| Crystal | Space group | Case | Theory | Defect formation energy [eV] |
|---|---|---|---|---|
| NbAsO₅ | P1̄ | neutral O vacancy, O-rich | DFT-r2SCAN | 2.8 |
| BiAl(BO₃)₂ | P6₃/m | neutral O vacancy, O-rich | DFT-r2SCAN | 6.1 |
| B₁₄O | R3m | neutral B vacancy, B-rich | DFT-r2SCAN | -1.4 |
| perovskite CdHfO₃ | - | neutral O vacancy, O-rich | DFT-r2SCAN | 5.0 |
| Ta₄₁Si₂₃ | P422 | neutral Ta vacancy, Ta-rich | DFT-r2SCAN | 0.8 |
| NaCa3AlAs2Se2 | P21/c | neutral Se vacancy, Se-rich | r2SCAN+rVV10 | 5.2 |
| Ag3SiO4 | R3c | neutral O vacancy, O-rich | DFT-r2SCAN | 1.4 |
| CsCu₂VTe₄ | Pma2 | neutral Cu vacancy, Cu-rich | DFT-r2SCAN | 1.0 |